DFT results

crystal & space group & case & theory & remark & result \\
\hline
amorphous InGaZnO4 (cooled at 3 K/ps) & - & Ga atom (neighbours O at 1.83, 1.84 and 1.88 Å; nearest metal Zn at 2.97 Å; 1.6 Å from the defect) with the most spin in its sphere at an O vacancy (charge +1; the missing O was bonded to 2 Ga and 1 Zn; nearest metals Ga at 1.6 Å, Zn at 1.7 Å, Ga at 2.1 Å, Zn at 3.6 Å and Zn at 3.6 Å) & HSE06 on r²SCAN geometries & not checked against measurements; a learned potential made the glass; this method's Ga and In couplings were 30 to 70% too small in two measured radicals; the isotropic part lacks core polarization; this form is never the stable one in HSE06 & ⁶⁹Ga isotropic HFC constant 1494 MHz; ⁶⁹Ga hyperfine tensor eigenvalue closest to zero 1422 MHz; ⁶⁹Ga hyperfine coupling Ayy (intermediate-magnitude principal value) 1425 MHz; principal ⁶⁹Ga HFCC (largest in magnitude) 1635 MHz \\
gas-phase dissociative ionization e⁻ + BH(NMe2)2 → B(NMe2)2⁺ + H + 2 e⁻ & - & - & B2GP-PLYP-D3(BJ)//ωB97X-D3(BJ) & not checked against measurements & thermochemical onset at 0 K 9.28 eV \\
aqueous conversion of [Cu(C4H4O5)(H2O)5] (octahedral, doublet, ligand bound by 1 carboxyl O, protonated at alcohol O) to [Cu(C4H4O5)(H2O)2] (square pyramidal, doublet, ligand bound by 1 alcohol OH and 2 carboxyl O, protonated at coordinated alcohol O) & - & balanced by liquid water; ligand, in any protonation state: L-malate & r²SCAN-D4/SMD//B3LYP-D4 with no outer waters & not checked against measurements & standard free energy change ΔG° at 25 °C -11.0 kJ/mol \\
bare Cu(111) substrate & - & ordered monolayer of the thiol C8H18S (R-SH → RS* + ½ H2, R = octyl), grafting density 3.64 molecules/nm², 1 per simulation cell & rev-vdW-DF2 & this kind of calculation missed its lab check; without the metal adatoms that real thiolates bind; such changes were mostly too negative & work function difference (coated minus uncoated) -1.03 eV \\
gaseous SeCl(SH) & - & name: chloro(sulfanyl)selenium & binary-encounter-Bethe (BEB) theory on Hartree-Fock orbitals with an ωB97M-V threshold & not checked against measurements & electron-impact total ionization cross section (TICS) at 70 eV 11.0 Å²; electron-impact total ionization cross section (TICS) at 100 eV 10.3 Å²; electron-impact total ionization cross section (TICS) at 200 eV 7.74 Å²; electron-impact total ionization cross section (TICS) at 500 eV 4.34 Å²; electron-impact total ionization cross section (TICS) at 1000 eV 2.58 Å² \\
amorphous SiO2 surface bearing 4.1 OH per square nanometre & - & etch step (*O)3SiF + HF(g) → (*O)2SiF2 + *OH (HF breaking the Si-O back bond, with a neighbouring group of the surface as the proton's relay), initial Si site coordination: 1 F at 1.59 Å + 3 O at 1.60/1.63/1.63 Å, A_cell = 1.45 nm² & rev-vdW-DF2//r²SCAN+rVV10 & r2SCAN+rVV10 missed its lab check on barriers; one patch of a glass that a learned potential made; one site of one small amorphous model; the reference surface relaxed to a lower form; the surface is metastable, as it has a lower form & Ea from the adsorbed state 1.63 eV; energy of the TS referenced to the separated reactants 1.04 eV; Ea,rev 2.42 eV \\
SiF2I2 adsorbed on Si-terminated CoSi2(111) & - & - & rev-vdW-DF2 & this method missed its lab check & adsorption energy (negative values indicate binding) -0.47 eV; formation energy referenced to gas-phase HF, SiH4, HI and H2 -4.23 eV \\
amorphous In-Ga-O with In:Ga = 1:1 & - & O atom (bonded to 3 In and 1 Ga at 1.84 to 2.37 Å), quenched, defect-free, sample ID 4 & LAK on r²SCAN geometries & such values missed their lab check; a learned potential made the glass & ¹⁷O quadrupole coupling constant (C_Q) -2.30 MHz \\
Si(111), with one H on each top Si atom & - & etch step (*Si)Ge(OH)3 + HCl(g) → *SiH + GeCl(OH)3(g) (HCl breaking the last Ge-Si back bond), 1.15 nm² cell & transition-state theory on HSE06-D3(BJ)//r²SCAN+rVV10 with a CCSD(T) cluster correction & r2SCAN+rVV10 missed its lab check on barriers & log10 of the elementary-step rate per free surface site in s⁻¹ from the gas at p = 1 Torr and T = 25 °C -25.2; log10 of the elementary-step rate per free surface site in s⁻¹ from the gas at p = 1 Torr and T = 250 °C -13.8; log10 of the elementary-step rate per free surface site in s⁻¹ from the gas at p = 1 Torr and T = 600 °C -7.6; log10(k/s⁻¹) for barrier crossing from the adsorbed state at 25 °C -20.0; log10(k/s⁻¹) for barrier crossing from the adsorbed state at 250 °C -6.3; log10(k/s⁻¹) for barrier crossing from the adsorbed state at 600 °C 1.0 \\
W & Im-3m & Pd on W's site at the 1/2⟨111⟩ 71° mixed dislocation, Burgers vector 1/2⟨111⟩, line along ⟨111⟩, glide plane (110), one defect per 8.2 Å of line & r²SCAN on PBEsol geometries & this method missed its lab check & binding energy to the dislocation (positive = attractive) 1.11 eV \\
rhombohedral BaTiO3 & R3m & interstitial Cr, in the growth that favours it most, with chemical potentials relative to the elements of 0 eV for Cr & r²SCAN with HSE06 band edges & a lower state may be missing; not checked against measurements & formation energy E_f of the defect with charge +4 for a Fermi level at the top of the valence band -5.62 eV; formation energy E_f of the defect with charge +3 for a Fermi level at the top of the valence band -4.55 eV; formation energy E_f of the defect with charge +2 for a Fermi level at the top of the valence band -2.86 eV; formation energy with the Fermi level at midgap 1.10 eV \\
a stack of amorphous Al2O3 between TaN(001) electrodes with 4.8 more O per nm² & - & interface 2 & DFT-PBEsol & one small model of the interface; the same calculation in HSE06 failed its lab check & electron Schottky barrier height at the metal/oxide interface 1.29 eV \\
interstitial fluorine impurity just beneath the (110) face of molybdenum & - & F adlayer at 5.3 at./nm² (3 at./cell), most weakly held atom buried at its energetically preferred site 2.15–4.3 Å down, rest of the layer still on the surface & rev-vdW-DF2 & - & F z-coordinate relative to the top atoms of the clean slab (positive towards vacuum) -3.61 Å; F–Mo nearest-neighbour distance 2.05 Å; distance d_F–F to the nearest neighbouring F of the overlayer 5.29 Å; Bader effective charge of F -0.81 e \\
metal-ferroelectric-metal stack of (111)-oriented Pca2_1 Hf0.5Zr0.5O2 and V(111) electrodes at zero bias & - & 6 cation layers thick, ordered alloy, bcc V strained to match the film, abrupt interfaces, single domain, polarization referenced to cubic fluorite & LDA on r²SCAN+rVV10 geometries & the same calculation in r2SCAN+rVV10 missed its lab check; an electrode reconstructed; includes any change in the interface's bonding & switching-induced shift of the electron injection barrier (P away from minus toward the electrode) -0.16 eV \\
gaseous HCOOMe & - & name: methyl formate & r²SCAN-D4//ωB97X-D3(BJ) & - & adiabatic ionization potential 10.50 eV \\
amorphous Ga-Zn-O with Ga:Zn = 5:1 & - & Ga atom (bonded to 4 O; 3.71 Å from the defect) at an O vacancy holding one H (charge -1; as H on metal; the missing O was bonded to 3 Ga; nearest metals Ga at 1.3 Å, Ga at 2.0 Å, Ga at 2.4 Å, Ga at 3.0 Å and Ga at 3.5 Å) & DFT (r2SCAN) & not checked against measurements; a learned potential made the glass; metals trap two of the electrons, and in HSE06 such forms are almost never as stable as charge +1; without the cell's charged background, about 0.2 eV higher per unit of positive charge; with the core hole its sign may differ & initial-state ΔBE(Ga 1s) vs. the Ga mean in the defect-free film -0.02 eV; defect-induced initial-state shift in the Ga 1s binding energy of the same atom 0.03 eV \\
α-In2Se3-like monolayer In2S3 & - & at -2% biaxial strain, in a form that is polar, but stacked as AbBaC, on the polar form's lattice & DFT (r2SCAN) & not checked against measurements & relative energy with respect to the polar structure 6.45 meV per 5-atom cell \\
intermediate in the aqueous cleavage of the Si-H bond of Si(OSiH3)3-H (a cluster model of silicon's native oxide) by HO2⁻ (keeping its O-O bond) & - & 3 further explicit waters, etchant at 1 mol/L, associative path; at this point: adduct & ωB97M-V/SMD//B3LYP-D4 & - & Si-H WBO (bond to leaving group) 0.80; q_IAO(central Si) 1.60 e; q_IAO(leaving H) -0.23 e \\
tungsten at the Σ5 (210)[001] symmetric tilt grain boundary in fcc iridium & - & area per solute atom of 0.83 nm² & DFT (r2SCAN) & this method missed its lab check & energy change on moving the solute from a substitutional site in bulk Ir to the most stable segregation site -0.11 eV \\
amorphous phase of In-Ga-Zn-O with 2:1:2 cation stoichiometry & - & In atom (bonded to 5 O; to 6 O without the defect; 2.69 Å from the defect) at an O vacancy (charge +2; the missing O was bonded to 1 In and 2 Ga; nearest metals Ga at 2.6 Å, In at 2.7 Å, Ga at 2.8 Å, Zn at 3.3 Å and Ga at 3.3 Å) & DFT (r2SCAN) & not checked against measurements; a learned potential made the glass; without the cell's charged background, about 0.2 eV higher per unit of positive charge; with the core hole its sign may differ & initial-state ΔBE(In 1s) vs. the In mean in the defect-free film 0.11 eV; defect-induced initial-state shift in the In 1s binding energy of the same atom 0.07 eV \\
isolated system of one neutral boron atom and one neutral bismuth atom & - & lowest-lying state found, measured from the free-atom dissociation limit & scalar-relativistic PBE0 & not checked against measurements & interatomic potential at 0.2 Å 6616.4 eV; interatomic potential at 0.25 Å 4131.9 eV; interatomic potential at 0.3 Å 2728.3 eV; interatomic potential at 0.35 Å 1859.7 eV; interatomic potential at 0.4 Å 1311.0 eV; interatomic potential at 0.45 Å 953.5 eV \\
Si27C18O45H54 model of porous organosilicate glass (SiCOH) with two methyls for every three silicon atoms & - & one H2 molecule, bottleneck of one cell, centre to nearest atom in the undisturbed glass: 2.56 Å, closest contact: H–H 2.64 Å, transition state & r²SCAN+rVV10 & the glass is a bond-switching model & highest harmonic eigenfrequency of the guest with the glass immobilised 4380 cm⁻¹; 2nd highest harmonic normal-mode frequency of the gas species with the glass network fixed 250 cm⁻¹; ω_harm of the guest (3rd highest mode, fixed host) 210 cm⁻¹; 4th highest harmonic vibrational wavenumber of the guest in the rigid glass 160 cm⁻¹ \\
monoclinic HfO2 & P21/c & interstitial N, in its lowest form at each charge & DD-r²SCAN & not checked against measurements & lowest principal value of the force dipole tensor at defect charge q = +3, Fermi level at the top of the valence band (positive when it dilates the crystal) 3.7 eV; intermediate principal component of the defect elastic dipole in charge state +3, Fermi energy at the valence-band maximum, positive for a defect that expands the host 11.0 eV; highest principal component of the elastic dipole tensor, P_max (charge state +3, Fermi level at the valence band maximum, positive for expansion of the host) 17.9 eV \\
gas-phase dissociative electron attachment e⁻ + PCl2(NHMe) → PCl2 + NHMe⁻ & - & - & B2GP-PLYP-D3(BJ)//ωB97X-D3(BJ) & not checked against measurements & thermochemical onset at 0 K 2.92 eV \\
O-site Cl dopant in amorphous InGaZnO (In/Ga/Zn = 1/3/2) & - & O site, defect-free cell: d(O–Ga) = 1.85 Å, d(O–In) = 2.06, 2.12 Å, d(O–Zn) = 2.47 Å & hybrid DFT (HSE06) & a learned potential made the glass; not checked against measurements; one site in one model; includes a lasting rearrangement of the glass & (-/+) defect level below the bottom of the conduction band 0.10 eV \\
clean ruthenium (0001) surface & - & reaction Hf(NEtMe)4 → C12H31HfN4* + H* (by C-H scission; Hf(NEtMe)4 = tetrakis(ethylmethylamido)hafnium) at a full inhibitor layer of butanal (bound by butanal → C4H7O* + ½ H2; 3.8 per nm²), less one molecule per cell,, 1.57 nm² surface unit cell, gas-phase pressure of 10 Pa & transition-state theory on optB88-vdW//r²SCAN+rVV10 & not checked against measurements; assumes that the H is carried off; the inhibitors move aside, over an unknown barrier; with estimated vibrations & log10 of the net rate per site in s⁻¹ at 150 °C, for this reaction in the absence of competing ones 1.3; log10 of the net rate per site in s⁻¹ at 250 °C, for this reaction in the absence of competing ones -0.3; log10 of the net rate per site in s⁻¹ at 350 °C, for this reaction in the absence of competing ones -1.3 \\
N2_i molecule in a-In-Ga-Zn-O at an In:Ga:Zn atomic ratio of 1:1:2 & - & 0 charge state, N2 molecule, neither N coordinated to a metal cation & DFT (r2SCAN) & a learned potential made the glass & distance between the two bonded nitrogen atoms 1.093 Å; highest harmonic vibrational frequency of the defect atoms (host fixed) 2398 cm⁻¹; mean Bader charge on those nitrogen atoms -0.04 e \\
the gas-phase dissociation TaO(OH)3⁻ → TaO(OH)2⁻ + OH & - & - & ωB97M-V//ωB97X-D3(BJ) & not checked against measurements; the ion is at best metastable & 0 K dissociation energy 4.10 eV \\
4H-SiC(0001), with one OH on each top Si atom & - & reaction O-H* + MoO2Cl2 → O-MoO2Cl* + HCl (first ligand exchange), 0.98 nm² supercell & r²SCAN+rVV10 & not checked against measurements; on the hexagonally stacked one of this polytype's two terraces & adsorption energy of the reactant before it reacts (negative values mean binding) -0.45 eV; reaction energy with both reactants and products at infinite separation -0.32 eV; overall reaction energy at the best site found, separated reactants to separated products -0.40 eV; E_rxn with the gaseous product still adsorbed, relative to the separated reactants -0.66 eV; E_des of the gaseous product 0.34 eV \\
buckled-dimer Si0.5Ge0.5(100)p(2×2) surface without adsorbates & - & Si atom (in Cl2HSi; bonded to H and 2 Cl, and to Ge of the surface) of reacted SiHCl3 (split into Cl2HSi (on Ge) and Cl (on Si)), 0.82 nm⁻² coverage & HSE06 ΔSCF on r²SCAN+rVV10 geometries & its lab check passed, but had no case like this; one random arrangement of the alloy; other products may be lower & Si 2p3/2 XPS peak position on a binding-energy scale zeroed at the adsorbate-free surface's vacuum level and calibrated with one measured line 106.74 eV; XPS chemical shift of Si 2p3/2 from the substrate component 2.51 eV \\
bare α-Al2O3(0001) & - & I atom (in I3Si; bonded to Si, and to Al of the surface; one of 2 alike) of reacted SiI4 (split into I3Si (on Al and O) and I (on Al)), coverage 0.73 per nm² & PBEsol ΔSCF on r²SCAN+rVV10 geometries & not checked against measurements; other products may be lower & I 3d5/2 binding energy minus that of I bonded to Si in gaseous SiI4 -0.57 eV \\
the aqueous cleavage of the Si-N bond of SiH(NH2)2-NHSiH3 (a cluster model of hydrogen-rich nitride or polysilazane) by acid hydrolysis with H3O⁺ & - & 3 further explicit waters, etchant at 1 mol/L, associative path & ωB97M-V/SMD//B3LYP-D4 & this method missed its lab check & ΔG_IM4 relative to the sum of the isolated reactants (adduct, T = 25 °C) -36.8 kJ/mol; TS5 Gibbs energy minus the sum of the isolated reactant Gibbs energies (3 H transfers, T = 25 °C) -10.8 kJ/mol; Gibbs energy change from the separated reactants to the fifth intermediate (adduct) at 25 °C -84.2 kJ/mol; relative free energy of TS6 (Si-N scission, 25 °C, isolated reactants = 0) -68.8 kJ/mol; relative Gibbs energy of the post-reaction complex (25 °C, separated reactants as zero) -106.8 kJ/mol \\